Calculated properties

PBEsol ΔSCF on r2SCAN+rVV10 geometries predicts that a C atom (in a molecule with no bond to the surface; bonded to 3 H and O) of intact adsorbed SiMe3(OMe) on (101)-oriented α-cristobalite SiO2 with a single-silanol surface concentration of 4.9 × 10¹⁴ cm⁻² (areal coverage of 0.61 per square nanometer) (remark: not checked against measurements) has a core-level C 1s binding-energy shift (relative to C bonded to 3 H and O in gaseous SiMe3(OMe)) of -0.11 eV.

ωB97M-V/SMD//B3LYP-D4 predicts that the first transition state for cleavage of the Si–Ge bond in the SiGe cluster model SiH2(GeH3)-GeH3 by H2F3⁻ in aqueous solution (3 further explicit waters, etchant at 1 mol/L, associative path; at this point: Si-F forms and 2 H transfers) has a Si-Ge Wiberg bond order (bond to the leaving group) of 0.98, an intrinsic atomic orbital charge on the central Si of 0.48 e, an intrinsic atomic orbital charge on the leaving Ge of 0.20 e and a Si-F Wiberg bond order (forming bond) of 0.18.

RPBE ΔSCF on r2SCAN+rVV10 geometries predicts that a Si atom (bonded to 3 H and N, and to N of the surface) of intact adsorbed SiH3(NiPr2) on pristine TiN(100) (areal coverage of 0.86 per square nanometer) (remark: not checked against measurements) has a core-level Si 2p3/2 binding-energy shift (relative to Si bonded to 3 H and N in gaseous SiH3(NiPr2), after adding the adsorbate-free surface's work function) of -2.18 eV.

CCSD(T)-corrected RPA+rSE//r2SCAN+rVV10 gives H2O adsorbed on Si(111), with one CH3 on each top Si atom (coverage 0.87 per nm², intact) (remark: not checked against measurements) an adsorption energy (negative if bound) of -0.10 eV.

DD-PBE0 on r2SCAN geometries predicts that an extra In atom in amorphous SiOₓ with x = 1.5 (mean over cells' lowest sites) (remark: not checked against measurements; the glass is a bond-switching model; a charge between them is left out, as it didn't stay on the guest) has a transition level above valence band (+3/+1) of 0.59 eV.

rev-vdW-DF2//r2SCAN+rVV10 predicts that initially clean RuAl(110) after adsorption of 1.0 Cl atoms per nm² (surface unit cell of 1.00 nm²) (remark: r2SCAN+rVV10 missed its lab check on level shifts; r2SCAN+rVV10's magnetism here may be an artefact) has a work function of 4.99 eV and a change in work function from the unmodified surface of 0.06 eV.

ωB97M-V//r2SCAN+rVV10 gives the reaction [C6H5N]H* + Hf(NEtMe)4 → [C6H5N]Hf(NEtMe)3* + HNEtMe (Hf(NEtMe)4 = tetrakis(ethylmethylamido)hafnium) at a full inhibitor layer of aniline (bound by aniline + OH* → C6H6N* + H2O; 4.2 per nm²), less one molecule per cell, on amorphous HfO2 with 6.7 OH per 100 Å² of surface (1.19 nm² surface unit cell) (remark: not checked against measurements; one patch of a glass that a learned potential made) a transition-state energy (relative to the separated reactants) of 0.05 eV, a reaction energy (from the separated reactants to the adsorbed products) of -0.43 eV and a reaction energy (from the separated reactants to the separated products) of -0.11 eV.

r2SCAN+rVV10//rev-vdW-DF2 predicts that the reaction NCH2CHN* → CH2CHN* + N* on Al/Ni-terminated NiAl(110) (remark: the same calculation in rev-vdW-DF2 missed its lab check) has an activation barrier from the adsorbed reactant of 1.47 eV.

HSE06 hybrid DFT gives the N-for-O substitution in amorphous Ga-Zn oxide with 2 Ga to every 1 Zn (O site, d(O–Ga) = 1.85, 1.92 Å and d(O–Zn) = 2.20, 2.24 Å in the defect-free cell, E_F = E_CBM, chemical potentials from ½N2 and ½O2) (remark: a learned potential made the glass; not checked against measurements, and a related check on crystals missed; a single hole may be bound too weakly; one site in one model; may include the glass's own relaxation) a formation energy (charge 0) of 4.83 eV.

HSE06 on r2SCAN+rVV10 geometries predicts that wurtzite-structure GaN with 16.7% of its cation sites occupied by Lu (film orientation (0001), +3% biaxial strain, Ga40Lu8N48 simulation cell, one quasi-random structure) (remark: this method missed its lab check) has a calculated band gap (counting any defect levels) of 2.78 eV.

r2SCAN+rVV10 predicts that an inhibitor layer of octylphosphonic acid (bound by OctPO3H2 → PC8H18O3* + ½ H2) on bare W(110) (1.48 nm² cell) (remark: this method missed its lab check on layers' densities and losses; its electronic state is in doubt) has a saturation coverage (until sites run out or further molecules gain over 2.0 eV less than the first) of 5.4 molecules per nm².

ωB97M-V//ωB97X-D3(BJ) predicts that gaseous Ni(OH)2⁺ (cation of: dihydroxonickel) has a ground-state spin multiplicity of 4.

BEEF-vdW on rescaled rev-vdW-DF2 geometries predicts that substitutional Sb on the Rh site 3.3 Å below the Si-terminated (011) surface of MnP-type RhSi (b < a < c setting) (remark: the same calculation in rev-vdW-DF2 missed its lab check on pure metals; a whole plane shifted sideways, so it may depend on the slab's size; metastable, as a structure with a displaced host atom lies lower) has a substitution energy (Sb taken from gaseous SbH3 minus 3/2 H2, Rh returned to solid Rh) of 2.21 eV.

HSE06 hybrid DFT gives polar orthorhombic (Pca21) HfO2 with La on 6.25% of the cation sites and compensating vacancies on 1.56% of the O sites (stress-free, one quasi-random Hf30La2O63 cell, single domain, axis 1 the long one and 3 along the polarization as counted from fluorite) (remark: not checked against measurements) a piezoelectric constant e33 of -1.37 C/m², a piezoelectric constant e31 of -1.96 C/m², a piezoelectric constant e32 of -1.50 C/m², a piezoelectric constant e15 of -0.42 C/m² and a piezoelectric constant e24 of 0.46 C/m².

r2SCAN + T-matrix and Boltzmann transport predicts that platinum at the carbon position (Pt_C) in 4H-carborundum (4H structure, k site of the C sublattice, defect charge +2, 1e20 defects per cm³, phonon-carrier scattering excluded, isotropic average) (remark: this method missed its lab check on dopants that give free carriers; the defect's scattering is probably a little low) has a lattice thermal conductivity at 200 K of 146 W/(m K), a lattice thermal conductivity at 400 K of 97.4 W/(m K) and a lattice thermal conductivity at 600 K of 74.8 W/(m K).

r2SCAN meta-GGA predicts that a Zn atom (bonded to 4 O; 3.26 Å from the defect) at interstitial H (charge -1; as H on metal; nearest metals Zn at 1.7 Å, Zn at 1.8 Å, Zn at 2.2 Å, Zn at 2.7 Å and Zn at 2.9 Å) in amorphous In-Ga-Zn oxide (In:Ga:Zn = 1:1:4) (remark: not checked against measurements; a learned potential made the glass; usually not the lowest form at this charge; without the cell's charged background, about 0.2 eV higher per unit of positive charge; with the core hole its sign may differ) has an initial-state Zn 1s binding-energy shift (relative to its element's mean in the defect-free film) of -0.02 eV and an initial-state Zn 1s binding-energy shift (relative to the same atom without the defect) of -0.04 eV.

HSE06 ΔSCF on r2SCAN geometries predicts that an O atom (of a hydroxyl; neighbours In at 2.18 Å (which has 6 O), In at 2.20 Å (5 O), Zn at 2.33 Å (5 O); H at 0.983 Å; 0.98 Å from the defect) at interstitial H (charge +1; as a hydroxyl; nearest metals In at 2.5 Å, In at 2.7 Å, Zn at 2.8 Å, In at 2.9 Å and In at 3.0 Å) in amorphous indium gallium zinc oxide with an atomic ratio of In:Ga:Zn = 5:1:3 (remark: a learned potential made the glass; without the cell's charged background, about 0.2 eV higher per unit of positive charge) has a core-level O 1s binding-energy shift (relative to its element's mean in the defect-free film) of 1.72 eV.

HSE06 hybrid DFT gives the oxygen–vacancy complex (O_i–v_Ge) in germanium (Ge) (at the measured lattice, charge -1, spin 1/2, about Cs symmetry, nucleus: Ge with 4 Ge at 2.45 to 2.48 Å, 6.5 Å from the atom with the most spin) (remark: probably depends on the cell's size; sensitive to the k-mesh; the isotropic part lacks core polarization) an isotropic ⁷³Ge hyperfine coupling a of -13.3 MHz and an axial ⁷³Ge hyperfine coupling b (A∥ = a + 2b) of -0.62 MHz.

r2SCAN meta-GGA gives a Zn atom (neighbours O at 1.90, 1.99, 2.00 and 2.11 Å; nearest metal Ga at 2.82 Å; 5.11 Å from the defect) at an O vacancy (charge +1; the missing O was bonded to 1 In, 1 Ga and 1 Zn; nearest metals In at 1.9 Å, Zn at 2.3 Å, Ga at 2.6 Å, In at 3.0 Å and In at 3.2 Å) in amorphous indium gallium zinc oxide with an atomic ratio of In:Ga:Zn = 2:3:1 (remark: a learned potential made the glass; this form is never the stable one in HSE06) a net s spin on the atom (in its PAW sphere) of 0.003 electrons, a net p spin on the atom (in its PAW sphere) of 0.001 electrons and a net d spin on the atom (in its PAW sphere) of 0.001 electrons.

HSE06 hybrid DFT gives lanthanum at the molybdenum position (La_Mo) in 2H-molybdenum(IV) selenide (remark: the carriers may be the host's own; less sure for a partly filled d or f shell; not checked against measurements) a transition level above valence band (-1/-2) of 0.79 eV and a transition level below conduction band (-1/-2) of 0.63 eV.

r2SCAN-D4/SMD//B3LYP-D4 with no outer waters gives the complex formation equilibrium [Sc(H2O)7]³⁺ + C2H6O7P2²⁻ ⇄ [Sc(C2H6O7P2)(H2O)5]⁺ + 2 H2O in aqueous medium (ligand, in any protonation state: 1-hydroxyethane-1,1-diphosphonate) (remark: the same calculation in ωB97M-V/SMD missed its lab check; the method's mean absolute error on like measurements is 8.8 log units) a log10 of the binding constant at 25 °C of 22.2.

rev-vdW-DF2 predicts that NH3* → NH2* + H* on Ru(0001) already carrying 5.9 × 10¹⁴ NH/cm² (1.02 nm² surface supercell) (remark: this method missed its lab check on clean surfaces' barriers; the layer rearranges into a lower form than its reference) has a reverse activation barrier from the separately adsorbed products of 1.36 eV.

DD-RSH-CAM gives a nitrogen interstitial (N_i) in A-type lanthanum(III) oxide (remark: a lower state may be missing; r2SCAN misplaces the host's 4f levels; the host's gap may be too wide; this method missed its lab check) a transition level above valence band (+3/+2) of 1.84 eV, a transition level below conduction band (+3/+2) of 4.45 eV, a transition level above valence band (+2/+1) of 2.22 eV and a transition level below conduction band (+2/+1) of 4.06 eV.

PBEsol ΔSCF on r2SCAN+rVV10 geometries gives a surface O atom (bonded to 4 Cu; 2.5 Å below the surface's top heavy atom; one of 4 alike) of bare Cu2O(111) (remark: its lab check passed, but had no case like this; another termination may be more stable; the surface is metastable, as it has a lower form) a core-level O 1s binding energy (from the vacuum level, calibrated to one measured line) of 535.87 eV and a core-level O 1s binding-energy shift (relative to the substrate's own line) of -0.14 eV.